Relaxed structures from a DFT study of an ordered monolayer of the carboxylic acid C7HF5O2 (R-COOH → RCOO* + ½ H2, R = pentafluorophenyl) on bare W(110)

They can include metastable forms, forms that only their symmetry keeps from distorting, and reference structures, such as a clean host or a free molecule. Many lattices were held, and may come from another functional. Learned potentials proposed many of the starting structures, and made any amorphous part.

A slab (14 C, 10 F, 4 O and 28 W atoms), relaxed in rev-vdW-DF2 with the first 14 atoms held:
56
Lattice="0 7.7436 0 -6.3882 2.5812 0 0 0 30" pbc="T T F"
W -1.825 1.291 1
W -5.476 3.872 1
W -2.738 3.872 1
W 0 3.872 1
W -3.65 6.453 1
W -0.913 6.453 1
W -4.563 9.034 1
W 0 0 3.235
W -3.65 2.581 3.235
W -0.913 2.581 3.235
W -4.563 5.162 3.235
W -1.825 5.162 3.235
W -5.476 7.744 3.235
W -2.738 7.744 3.235
W -1.832 1.279 5.514
W -5.462 3.861 5.482
W -2.738 3.881 5.459
W -0.001 3.863 5.459
W -3.665 6.463 5.481
W -0.906 6.464 5.514
W -4.563 9.034 5.539
W -0.88 2.58 7.6
W -4.563 5.162 7.622
W -1.86 5.163 7.599
W -3.617 2.625 7.748
W -5.51 7.7 7.746
W 0 0.026 7.791
W -2.739 7.718 7.788
O -3.357 2.418 9.777
O -5.766 7.905 9.775
O -2.811 7.988 9.844
O -6.316 10.077 9.848
C -3.046 1.358 10.442
C -6.08 8.961 10.443
F -2.834 3.882 11.843
F -6.286 6.428 11.821
C -2.945 1.473 11.9
C -6.186 8.836 11.9
F -3.078 6.841 12.234
F -6.058 3.465 12.251
C -2.88 2.731 12.542
C -6.25 7.572 12.53
C -2.965 8.086 12.743
C -6.17 9.96 12.752
C -2.848 2.852 13.928
C -6.289 7.44 13.915
C -2.926 8.198 14.129
C -6.215 9.836 14.137
F -2.801 4.071 14.498
F -6.337 6.215 14.474
C -2.862 1.711 14.73
C -6.281 8.573 14.726
F -6.173 3.192 14.917
F -2.972 7.091 14.898
F -2.828 1.82 16.065
F -6.322 8.453 16.061

A slab (14 C, 10 F, 4 O and 28 W atoms), relaxed in rev-vdW-DF2 with the first 14 atoms held:
56
Lattice="0 7.7436 0 -6.3882 2.5812 0 0 0 30" pbc="T T F"
W -1.825 1.291 1
W -5.476 3.872 1
W -2.738 3.872 1
W 0 3.872 1
W -3.65 6.453 1
W -0.913 6.453 1
W -4.563 9.034 1
W 0 0 3.235
W -3.65 2.581 3.235
W -0.913 2.581 3.235
W -4.563 5.162 3.235
W -1.825 5.162 3.235
W -5.476 7.744 3.235
W -2.738 7.744 3.235
W -1.831 1.28 5.514
W -5.462 3.862 5.482
W -2.737 3.88 5.459
W 0 3.863 5.459
W -3.664 6.463 5.481
W -0.905 6.466 5.512
W -4.563 9.035 5.538
W -0.879 2.579 7.603
W -4.562 5.161 7.622
W -1.859 5.162 7.598
W -3.617 2.624 7.748
W -5.51 7.699 7.743
W 0 0.026 7.79
W -2.739 7.717 7.786
O -3.374 2.41 9.777
O -5.795 7.897 9.767
O -2.83 7.98 9.845
O -6.336 10.071 9.846
C -3.083 1.346 10.444
C -6.125 8.948 10.436
F -0.005 3.817 11.775
C -3.039 1.451 11.906
F -2.918 3.858 11.865
C -6.292 8.806 11.886
F -3.192 6.817 12.225
F -6.188 3.43 12.265
C -6.381 7.534 12.498
C -3.001 2.706 12.557
C -3.102 8.06 12.742
C -6.315 9.92 12.749
C -3.036 2.82 13.943
C -0.088 4.807 13.878
C -0.031 7.201 14.129
C -3.133 8.166 14.129
F -0.154 3.576 14.423
F -3.005 4.037 14.521
C -3.097 1.676 14.738
C -0.117 5.931 14.702
F -0.023 0.55 14.921
F -3.219 7.055 14.889
F -0.211 5.795 16.032
F -3.136 1.778 16.074

A slab (14 C, 10 F, 4 O and 28 W atoms), relaxed in rev-vdW-DF2 with the first 14 atoms held:
56
Lattice="-9.1259 2.5812 0 -0.9126 -5.1624 0 0 0 30" pbc="T T F"
W -2.738 -3.872 1
W -9.126 -1.291 1
W -6.388 -1.291 1
W -3.65 -1.291 1
W -0.913 -1.291 1
W -7.301 1.291 1
W -4.563 1.291 1
W -7.301 -2.581 3.235
W -4.563 -2.581 3.235
W -1.825 -2.581 3.235
W -8.213 0 3.235
W -5.476 0 3.235
W -2.738 0 3.235
W 0 0 3.235
W -2.739 -3.875 5.493
W -9.128 -1.288 5.461
W -6.388 -1.292 5.488
W -3.648 -1.294 5.494
W -0.911 -1.286 5.51
W -7.316 1.302 5.49
W -4.552 1.276 5.474
W -7.271 -2.552 7.604
W -1.806 -2.629 7.598
W -5.48 0.038 7.607
W -0.916 -5.143 7.751
W -4.553 -2.569 7.766
W -8.19 0.004 7.752
W -2.77 -0.048 7.798
O -4.325 -2.296 9.805
O -8.187 0.279 9.825
O -8.738 2.451 9.789
O -2.981 -0.474 9.861
C -3.638 -1.416 10.448
C -8.319 1.411 10.417
C -7.932 1.55 11.828
C -3.599 -1.552 11.912
F -6.85 -0.603 11.884
F -5.319 -3.251 11.98
F -9.661 -1.349 12.012
F -1.921 0.141 12.157
C -7.258 0.52 12.518
C -4.404 -2.482 12.609
C -9.12 -2.445 12.575
C -2.717 -0.796 12.71
C -8.843 -2.359 13.936
C -6.954 0.609 13.871
C -4.31 -2.652 13.984
C -2.607 -0.968 14.085
F -6.32 -0.409 14.491
F -5.11 -3.544 14.611
F -9.175 -1.244 14.622
C -7.306 1.747 14.594
C -3.408 -1.903 14.735
F -1.74 -0.214 14.794
F -7.026 1.832 15.901
F -3.329 -2.063 16.062

A slab (14 C, 10 F, 4 O and 32 W atoms), relaxed in rev-vdW-DF2 with the first 16 atoms held:
60
Lattice="-7.3007 -2.5812 0 0 -7.7436 0 0 0 30" pbc="T T F"
W -6.388 -9.034 1
W -4.563 -6.453 1
W -1.825 -6.453 1
W -5.476 -3.872 1
W -2.738 -3.872 1
W 0 -3.872 1
W -3.65 -1.291 1
W -0.913 -1.291 1
W -5.476 -7.744 3.235
W -2.738 -7.744 3.235
W -6.388 -5.162 3.235
W -3.65 -5.162 3.235
W -0.913 -5.162 3.235
W -4.563 -2.581 3.235
W -1.825 -2.581 3.235
W 0 0 3.235
W -6.4 -9.016 5.491
W -1.813 -6.471 5.49
W -4.578 -6.442 5.482
W -5.48 -3.855 5.482
W -2.734 -3.888 5.481
W -0.017 -3.852 5.507
W -3.635 -1.302 5.483
W -0.896 -1.309 5.507
W -2.758 -7.751 7.62
W -5.456 -7.737 7.621
W -3.664 -5.165 7.632
W -4.549 -2.577 7.634
W -7.282 -10.311 7.739
W -0.932 -5.178 7.737
W -6.362 -5.165 7.781
W -1.853 -2.577 7.781
O -0.182 -7.544 9.826
O -0.744 -5.367 9.824
O -6.631 -5.171 9.828
O -1.577 -2.586 9.825
C -0.47 -6.457 10.437
C -0.454 -2.594 10.446
C -0.493 -6.462 11.915
C -0.459 -2.61 11.918
F -5.653 -6.335 12.03
F -2.58 -5.303 11.968
F -5.713 -2.463 12.022
F -2.568 -1.472 12.041
C -1.548 -5.87 12.626
C -6.764 -9.645 12.653
C -6.694 -5.745 12.652
C -1.532 -2.075 12.657
C -6.775 -9.652 14.045
C -1.583 -5.883 14.018
C -6.695 -5.768 14.044
C -1.542 -2.087 14.049
C -0.541 -6.482 14.729
F -5.678 -6.343 14.716
F -2.613 -5.323 14.682
C -0.47 -2.644 14.748
F -5.769 -2.481 14.735
F -2.566 -1.53 14.725
F -0.563 -6.491 16.07
F -0.475 -2.659 16.089

A slab (32 W atoms), relaxed in rev-vdW-DF2 with the first 16 atoms held:
32
Lattice="-7.3007 -2.5812 0 0 -7.7436 0 0 0 30" pbc="T T F"
W -6.388 -9.034 1
W -4.563 -6.453 1
W -1.825 -6.453 1
W -5.476 -3.872 1
W -2.738 -3.872 1
W 0 -3.872 1
W -3.65 -1.291 1
W -0.913 -1.291 1
W -5.476 -7.744 3.235
W -2.738 -7.744 3.235
W -6.388 -5.162 3.235
W -3.65 -5.162 3.235
W -0.913 -5.162 3.235
W -4.563 -2.581 3.235
W -1.825 -2.581 3.235
W 0 0 3.235
W -6.388 -9.035 5.492
W -4.563 -6.453 5.492
W -1.825 -6.453 5.492
W -5.475 -3.872 5.492
W -2.738 -3.872 5.492
W 0 -3.872 5.492
W -3.65 -1.291 5.492
W -0.912 -1.291 5.492
W -5.475 -7.743 7.671
W -2.737 -7.744 7.67
W -6.388 -5.162 7.67
W -3.65 -5.162 7.67
W -0.912 -5.163 7.67
W -4.563 -2.58 7.67
W -1.825 -2.581 7.67
W 0 0 7.671

A slab (14 C, 10 F, 4 O and 32 W atoms), relaxed in rev-vdW-DF2 with the first 16 atoms held:
60
Lattice="6.3882 5.1624 0 -4.563 5.1624 0 0 0 30" pbc="T T F"
W 0.913 1.291 1
W -2.738 3.872 1
W 0 3.872 1
W 2.738 3.872 1
W -0.913 6.453 1
W 1.825 6.453 1
W 4.563 6.453 1
W 0.913 9.034 1
W 0 0 3.235
W -0.913 2.581 3.235
W 1.825 2.581 3.235
W -1.825 5.162 3.235
W 0.913 5.162 3.235
W 3.65 5.162 3.235
W 0 7.744 3.235
W 2.738 7.744 3.235
W 0.931 1.291 5.499
W -2.754 3.872 5.498
W 0 3.869 5.492
W 2.737 3.88 5.468
W 1.826 6.446 5.47
W -0.931 6.462 5.499
W 4.562 6.458 5.49
W 0.93 9.026 5.496
W -0.92 2.582 7.623
W 0.93 5.152 7.625
W 3.63 5.17 7.623
W -0.005 7.742 7.586
W -1.785 5.153 7.744
W 6.347 5.171 7.726
W 1.818 2.604 7.786
W 2.742 7.718 7.781
O 2.046 2.327 9.833
O -1.84 5.353 9.807
O 2.393 7.975 9.817
O 1.77 10.128 9.792
C -2.169 6.417 10.449
C 1.974 9.027 10.423
C 1.618 8.953 11.847
C -2.121 6.405 11.919
F -1.449 4.09 12.025
F 5.533 6.114 11.955
F 2.193 6.62 12.024
F 1.777 3.551 12.111
C 5.653 4.907 12.54
C -1.773 5.241 12.645
C 1.711 7.747 12.58
C 2.11 2.382 12.689
C 5.235 4.824 13.865
C 1.293 7.656 13.904
C -1.769 5.21 14.036
C 2.113 2.359 14.081
F 4.737 5.911 14.487
F 1.376 6.485 14.564
C 0.77 8.776 14.552
F -1.446 4.075 14.686
F 1.8 3.469 14.775
C -2.111 6.351 14.762
F 0.356 8.685 15.825
F -2.112 6.325 16.102

A slab (32 W atoms), relaxed in rev-vdW-DF2 with the first 16 atoms held:
32
Lattice="6.3882 5.1624 0 -4.563 5.1624 0 0 0 30" pbc="T T F"
W 0.913 1.291 1
W -2.738 3.872 1
W 0 3.872 1
W 2.738 3.872 1
W -0.913 6.453 1
W 1.825 6.453 1
W 4.563 6.453 1
W 0.913 9.034 1
W 0 0 3.235
W -0.913 2.581 3.235
W 1.825 2.581 3.235
W -1.825 5.162 3.235
W 0.913 5.162 3.235
W 3.65 5.162 3.235
W 0 7.744 3.235
W 2.738 7.744 3.235
W 0.913 1.29 5.489
W -2.737 3.872 5.489
W 0 3.872 5.489
W 2.738 3.871 5.489
W -0.912 6.453 5.49
W 1.825 6.453 5.489
W 4.563 6.453 5.49
W 0.913 9.034 5.489
W 0 0 7.662
W -0.913 2.582 7.662
W 1.825 2.582 7.662
W -1.824 5.162 7.662
W 0.913 5.162 7.662
W 3.65 5.163 7.662
W 0 7.744 7.662
W 2.738 7.743 7.662

A slab (14 C, 10 F, 4 O and 32 W atoms), relaxed in rev-vdW-DF2 with the first 16 atoms held:
60
Lattice="6.3882 5.1624 0 -4.563 5.1624 0 0 0 30" pbc="T T F"
W 0.913 1.291 1
W -2.738 3.872 1
W 0 3.872 1
W 2.738 3.872 1
W -0.913 6.453 1
W 1.825 6.453 1
W 4.563 6.453 1
W 0.913 9.034 1
W 0 0 3.235
W -0.913 2.581 3.235
W 1.825 2.581 3.235
W -1.825 5.162 3.235
W 0.913 5.162 3.235
W 3.65 5.162 3.235
W 0 7.744 3.235
W 2.738 7.744 3.235
W 0.893 1.283 5.476
W -2.738 3.87 5.479
W 0.011 3.884 5.496
W 2.738 3.874 5.513
W -0.901 6.447 5.494
W 1.828 6.454 5.502
W 4.587 6.457 5.471
W 0.896 9.027 5.494
W 1.825 2.523 7.613
W -1.792 5.144 7.627
W 2.702 7.772 7.627
W -0.982 2.586 7.743
W 0.884 5.145 7.747
W -4.504 5.17 7.726
W 3.648 5.208 7.684
W 0.017 7.731 7.721
O 1.596 3.779 9.342
O 3.944 3.854 9.346
C 2.759 4.494 9.654
O 0.092 0.292 9.763
O -0.726 2.374 9.811
C -0.153 1.384 10.393
F 0.513 5.995 10.569
C 2.7 5.116 11.008
C 1.564 5.836 11.417
F 4.819 4.248 11.744
C 0.319 1.5 11.781
F -3.321 4.431 11.806
F -0.515 3.74 12.035
C 3.711 4.984 11.976
C -3.532 5.613 12.412
C 0.156 2.684 12.533
C 1.431 6.395 12.682
F 0.282 7 13.045
C 3.618 5.577 13.236
C 2.478 6.288 13.597
C -3.02 5.74 13.698
C 0.679 2.823 13.814
F 4.623 5.425 14.126
F -2.375 4.708 14.275
C 1.378 1.769 14.402
F 0.514 3.974 14.497
F 2.37 6.831 14.82
F 1.875 1.898 15.639

A slab (14 C, 10 F, 4 O and 32 W atoms), relaxed in rev-vdW-DF2 with the first 16 atoms held:
60
Lattice="-0.9126 10.3248 0 -5.4756 0 0 0 0 30" pbc="T T F"
W -4.563 1.291 1
W -1.825 1.291 1
W -5.476 3.872 1
W -2.738 3.872 1
W -3.65 6.453 1
W -0.913 6.453 1
W -4.563 9.034 1
W -1.825 9.034 1
W -2.738 0 3.235
W 0 0 3.235
W -3.65 2.581 3.235
W -0.913 2.581 3.235
W -4.563 5.162 3.235
W -1.825 5.162 3.235
W -5.476 7.744 3.235
W -2.738 7.744 3.235
W -4.589 1.289 5.448
W -1.852 1.306 5.496
W -5.475 3.856 5.519
W -2.734 3.868 5.518
W -3.66 6.446 5.504
W -0.898 6.471 5.491
W -4.532 9.026 5.477
W -1.805 9.02 5.478
W -0.009 0.05 7.586
W -1.761 5.182 7.637
W -3.66 10.298 7.611
W -3.748 2.519 7.74
W -0.934 2.544 7.736
W -4.55 5.206 7.704
W -2.741 7.807 7.734
W -5.427 7.752 7.762
O -3.107 4.915 9.332
O -2.279 2.715 9.36
C -3.332 3.565 9.662
O -2.501 7.725 9.794
O -5.738 7.89 9.823
C -1.39 7.801 10.428
F -5.622 4.978 10.61
C -3.944 3.311 10.993
C -5.088 4.01 11.404
F -2.35 1.619 11.658
C -3.475 2.336 11.895
F -3.445 6.491 11.943
C -1.419 7.779 11.901
F -4.878 9.062 12.098
C -5.748 3.747 12.595
C -2.45 7.122 12.598
C -5.879 8.366 12.679
F -1.401 4.423 12.913
C -4.115 2.071 13.105
C -5.266 2.767 13.457
F -3.604 1.156 13.95
C -2.455 7.022 13.984
C -5.878 8.283 14.068
F -0.429 2.505 14.611
F -3.427 6.323 14.607
C -1.43 7.604 14.726
F -4.891 8.848 14.789
F -1.422 7.506 16.062

A slab (7 C, 5 F, 2 O and 20 W atoms), relaxed in rev-vdW-DF2 with the first 10 atoms held:
34
Lattice="-6.3882 2.5812 0 -0.9126 -5.1624 0 0 0 30" pbc="T T F"
W -2.738 -3.872 1
W -6.388 -1.291 1
W -3.65 -1.291 1
W -0.913 -1.291 1
W -4.563 1.291 1
W -4.563 -2.581 3.235
W -1.825 -2.581 3.235
W -5.476 0 3.235
W -2.738 0 3.235
W 0 0 3.235
W -2.727 -3.883 5.482
W -6.388 -1.29 5.475
W -3.661 -1.279 5.482
W -0.9 -1.3 5.497
W -4.576 1.3 5.497
W -4.54 -2.567 7.622
W -1.848 -2.593 7.623
W -2.738 0.001 7.645
W -0.928 -5.148 7.765
W -5.461 -0.012 7.767
O -5.692 0.199 9.825
O -6.167 2.39 9.82
C -5.922 1.298 10.45
C -5.897 1.312 11.919
F -1.498 -4.28 12.06
F -4.819 -0.837 12.064
C -5.346 0.249 12.666
C -6.405 2.399 12.662
C -5.298 0.269 14.055
C -6.363 2.427 14.052
F -1.385 -4.257 14.723
F -4.758 -0.769 14.728
C -5.807 1.361 14.757
F -5.76 1.386 16.096

A slab (7 C, 5 F, 2 O and 20 W atoms), relaxed in rev-vdW-DF2 with the first 10 atoms held:
34
Lattice="2.7378 7.7436 0 -3.6504 2.5812 0 0 0 30" pbc="T T F"
W -1.825 1.291 1
W -2.738 3.872 1
W 0 3.872 1
W -0.913 6.453 1
W 1.825 6.453 1
W 0 0 3.235
W -0.913 2.581 3.235
W -1.825 5.162 3.235
W 0.913 5.162 3.235
W 0 7.744 3.235
W -1.82 1.287 5.471
W -2.734 3.875 5.52
W -0.003 3.868 5.52
W -0.918 6.457 5.471
W 1.825 6.453 5.48
W 0.944 5.174 7.625
W -0.001 7.742 7.627
W 2.705 7.731 7.624
W -0.922 2.542 7.778
W -1.816 5.201 7.78
O -1.116 2.78 9.827
O -1.644 4.956 9.831
C -1.393 3.864 10.459
C -1.435 3.849 11.926
F -1.12 1.463 12.055
F -1.76 6.232 12.087
C -1.304 2.652 12.664
C -1.621 5.029 12.681
C -1.357 2.632 14.054
C -1.674 5.016 14.071
F -1.215 1.467 14.719
C -1.543 3.815 14.766
F -1.866 6.165 14.752
F -1.592 3.799 16.105

A slab (20 W atoms), relaxed in rev-vdW-DF2 with the first 10 atoms held:
20
Lattice="2.7378 7.7436 0 -3.6504 2.5812 0 0 0 30" pbc="T T F"
W -1.825 1.291 1
W -2.738 3.872 1
W 0 3.872 1
W -0.913 6.453 1
W 1.825 6.453 1
W 0 0 3.235
W -0.913 2.581 3.235
W -1.825 5.162 3.235
W 0.913 5.162 3.235
W 0 7.744 3.235
W -1.825 1.29 5.492
W -2.737 3.872 5.492
W 0 3.871 5.492
W -0.912 6.453 5.492
W 1.825 6.453 5.492
W 0 0.001 7.664
W -0.913 2.581 7.664
W -1.824 5.163 7.664
W 0.912 5.163 7.664
W 0.001 7.744 7.664

A slab (7 C, 5 F, 2 O and 20 W atoms), relaxed in rev-vdW-DF2 with the first 10 atoms held:
34
Lattice="-6.3882 2.5812 0 -0.9126 -5.1624 0 0 0 30" pbc="T T F"
W -2.738 -3.872 1
W -6.388 -1.291 1
W -3.65 -1.291 1
W -0.913 -1.291 1
W -4.563 1.291 1
W -4.563 -2.581 3.235
W -1.825 -2.581 3.235
W -5.476 0 3.235
W -2.738 0 3.235
W 0 0 3.235
W -2.741 -3.876 5.501
W -6.386 -1.286 5.507
W -3.65 -1.286 5.504
W -0.927 -1.314 5.463
W -4.562 1.322 5.478
W -2.758 0.01 7.618
W -1.843 -2.574 7.717
W -4.5 -2.536 7.741
W -5.448 0.036 7.675
W -6.393 2.527 7.66
O -1.231 -3.843 9.366
O -5.278 -1.285 9.388
C -6.465 -1.976 9.631
C -6.498 -2.873 10.818
F -1.599 -0.515 10.756
F -4.103 -2.863 11.083
C -0.399 -0.872 11.277
C -5.32 -3.342 11.434
C -0.424 -1.878 12.238
C -4.417 0.825 12.408
F -1.595 -2.425 12.618
C -5.622 0.25 12.805
F -3.266 0.422 12.977
F -5.64 -0.725 13.733
